First-principles data

When aniline adsorbed on fluorinated bixbyite In2O3(111), with 10.1 F per nm² (coverage 0.56 per nm², intact) is calculated with rev-vdW-DF2//r²SCAN+rVV10 (remark: not checked against measurements; one of several forms of this termination; a bond of the surface opens), the adsorption energy (negative if bound) is -1.54 eV.
When the TS for the homogeneous vapor-phase exchange of ligands that converts HfH₂Cl₂ and SiH₄ into HfH₃Cl and SiH₃Cl (singlet path) is calculated with ωB97X-D3(BJ), the Si-Cl distance (forming bond) is 2.28 Å and the Si-Cl Mayer bond order (forming bond) is 0.73.
When the surface reaction Zr(C₂H₅)F₃* + H* → ZrF₃* + C₂H₆* on D0₂₃-structured ZrAl₃(110) terminated by Al is calculated with RPBE//rev-vdW-DF2 (remark: the saddle is only one stage's, and another may be higher; DFT didn't follow the whole path), the activation barrier from the separately adsorbed reactants is 0.56 eV.
When the Ag-Na pair (Ag_Zn–Na_Zn) in wurtzite ZnO (in its lowest form at each charge) is calculated with HSE06 (remark: not checked against measurements), the change in formation energy at a hydrostatic volume change of -1.5% (charge -1, Fermi level at the valence band top) is 149 meV, the change in formation energy at a hydrostatic volume change of +1.5% (charge -1, Fermi level at the valence band top) is -155 meV, the change in formation energy at -2% biaxial strain in the (001) plane (charge -1, Fermi level at the valence band top) is 154 meV, the change in formation energy at -1% strain under uniaxial stress along [100] in the most favourable orientation (charge -1, Fermi level at the valence band top) is 7 meV and the change in formation energy at +1% strain under uniaxial stress along [100] in the most favourable orientation (charge -1, Fermi level at the valence band top) is -60 meV.
We ran r2SCAN on Mg diffusion along the Σ5 (210)[001] symmetric tilt grain boundary in fcc Ir (remark: this method missed its lab check) and found that its energy of the substitutional Mg above the most stable state of Mg there is 0.00 eV, its energy of the pair of substitutional Mg and a vacancy on Ir sites above the most stable state of Mg there is 0.77 eV and its energy of the Mg interstitial or interstitialcy above the most stable state of Mg there is 1.79 eV.
When near-interface H interstitial in the o-HfO₂(100)/a-SiO₂ stack (0.9 Å into the amorphous SiO2 from interface 1, bonded to 1 O at charge +1, bonded to 1 Si at charge -1) is calculated with TASK (remark: one site in one model; a metastable level in HSE06; the H stays a proton, with its electrons on the stack's own atoms; the same calculation in HSE06 missed its lab check), the transition level above valence band of orthorhombic HfO2 (+1/0) is 5.42 eV and the transition level above valence band of orthorhombic HfO2 (0/-1) is 1.26 eV.
When the decomposition of surface-bound HCOOH to surface-bound COOH and H on Ru(101̄5) with 8.9 coadsorbed O atoms per nm² (1.35 nm² cell) is calculated with optB88-vdW//rev-vdW-DF2 (remark: the same calculation in rev-vdW-DF2 missed its lab check on clean surfaces' barriers; the layer rearranges into a higher form than its reference, and a lower one may exist; the search may have missed a lower arrangement of the layer; the clean surface's value is doubtful), the energy of the transition state less that on the clean surface, both relative to the gas is 1.13 eV.
We ran r²SCAN on HSE06 geometries on the C-Ti pair (C_O–Ti_Zr) in monoclinic ZrO₂ [P2₁/c, monoclinic] (charge +1, spin 1/2, on the O site with 3 Zr at a mean 2.09 Å, about C1 symmetry, nucleus: Zr with 6 O at 2.04 to 2.28 Å and 1 C at 2.69 Å, 2.69 Å from the atom with the most spin) (remark: this charge is never the stable one) and found that its net spin on the atom (in its Voronoi cell) is 0.016 electrons.
We ran PBEsol ΔSCF on r²SCAN+rVV10 geometries on an O atom (in C4H13HfN2O; bonded to H and Hf; accepting an H bond from O) of the adsorbed product of the step O-Hf(NMe2)3* + H2O → O-Hf(NMe2)2(OH)* + HNMe2 (earlier: Hf(NMe2)4 binds at O-H and loses NMe2 as HNMe2) on amorphous InGaZnO₄ surface with OH at an areal density of 6.9 nm⁻² (coverage 0.86 per nm²) (remark: its lab check passed, but had no case like this; one small patch, and a learned potential made the glass; the surface is metastable, as it has a lower form; the product may have lower forms) and found that its core-level O 1s binding energy (from the vacuum level of the adsorbate-free surface, calibrated to one measured line) is 536.09 eV and its core-level O 1s binding-energy shift (relative to the substrate's own line) is 1.45 eV.
When Pt on Si's site next to Sb on Si's site in diamond cubic Si [Fd-3m] (net spin 1 μB at charge 0 and 0 μB at charge -1) is calculated with HSE06 (remark: the spin is unsure; such barriers missed their lab check, and real ones can be far lower), the classical capture barrier from the configuration-coordinate curves (electron capture at charge 0) is 0.02 eV, the Marcus capture barrier (electron capture at charge 0) is 0.00 eV and the Marcus capture barrier (hole capture at charge -1) is 0.66 eV.
We ran DD-PBE0 on HSE06 geometries on Be replacing Al (Be_Al) in α-Al₂O₃ (charge 0, spin 1/2, about C1 symmetry, nucleus: Be with 3 O at 1.59 to 1.61 Å, part of the defect, 2.74 Å from the atom with the most spin) and found that its isotropic ⁹Be hyperfine coupling a is 0.38 MHz, its axial ⁹Be hyperfine coupling b (A∥ = a + 2b) is -0.46 MHz, its quadrupole coupling eQVzz/h of ⁹Be is 1.98 MHz and its net spin on the atom (in its Voronoi cell) is -0.001 electrons.
We ran r2SCAN on an O atom (bonded to 3 Ga; 3.18 Å from the defect) at interstitial H (charge -1; as a hydroxyl; nearest metals Ga at 2.4 Å, Ga at 2.5 Å, Ga at 2.9 Å, Ga at 3.0 Å and Ga at 3.2 Å) in a-Ga-Zn-O (cation ratio Ga:Zn = 5:1) (remark: such values missed their lab check; a learned potential made the glass; metals trap two of the electrons; includes a lasting rearrangement of the glass) and found that its quadrupole coupling C_Q of ¹⁷O is 5.29 MHz and its field-gradient asymmetry η is 0.41.
We ran r2SCAN on an O atom (bonded to 1 Ga and 3 Zn; 3.37 Å from the defect) at interstitial H (charge -1; as a hydroxyl; nearest metals Zn at 2.4 Å, Ga at 2.4 Å, Zn at 2.5 Å, Zn at 2.6 Å and Ga at 2.6 Å) in amorphous oxide with a metal composition of In:Ga:Zn = 1:3:6 (remark: such values missed their lab check; a learned potential made the glass; metals trap two of the electrons, and in HSE06 such forms are almost never as stable as charge +1; includes a lasting rearrangement of the glass) and found that its quadrupole coupling C_Q of ¹⁷O is 2.74 MHz and its field-gradient asymmetry η is 0.44.
When the Sc-vacancy pair (Sc_Hf–Va_O) in ordered Hf₀.₅Zr₀.₅O₂ [Pc, monoclinic] (on the O site with 2 Hf + 2 Zr neighbours at a mean 2.19 Å, net spin 1 μB at charge -2 and 0 μB at charge -3, in a metastable form at charge -3) is calculated with HISS (remark: the pair isn't bound at some charges; such values missed their lab check), the relaxation energy (charge -2, from the geometry of charge -3) is 0.80 eV, the Huang Rhys factor (charge -2, from the geometry of charge -3) is 18, the effective phonon energy (charge -2, along the -2/-3 configuration coordinate) is 35 meV, the relaxation energy (charge -3, from the geometry of charge -2) is 0.71 eV, the Huang Rhys factor (charge -3, from the geometry of charge -2) is 16 and the effective phonon energy (charge -3, along the -2/-3 configuration coordinate) is 34 meV.
We ran PBEsol on r²SCAN geometries on vacancy-assisted Sb migration in TiRu [Pm3̄m, cubic] (on Ru's site, paired with a vacancy of Ru) (remark: the same calculation in r2SCAN missed its lab check; a structure wasn't relaxed in its final electronic state; an upper bound) and found that its activation energy of diffusion at a fixed vacancy concentration is 3.94 eV.
We ran r²SCAN molecular dynamics on the S PKA in MoS₂ (2H polytype, bonded to 3 Mo, 150-atom cell at 0 K, at r2SCAN+rVV10's lattice, kicked along [0.7 0.3 -1 0.48], 31° from pointing at a bonded neighbour, on a line that passes 0.8 Å from the S atom 4.4 Å ahead, one trajectory after a recoil of 51.4 eV) and found that its distance of the struck atom from its site (at 38.92 fs) is 4.15 Å, its distance of the struck atom from its site (at 58.26 fs) is 5.31 Å, its distance of the struck atom from its site (at 87.22 fs) is 6.13 Å, its distance of the struck atom from its site (at 134.12 fs) is 6.22 Å, its distance of the struck atom from its site (at 197.11 fs) is 6.90 Å and its distance of the struck atom from its site (at 296.11 fs) is 6.86 Å.